First-principles data

According to r2SCAN+rVV10, Ni2LiSi (110) [Fm-3m, cubic] (5.8 Å film) has a N(E) within ~0.2 eV of EF of 0.498 states/eV per atom.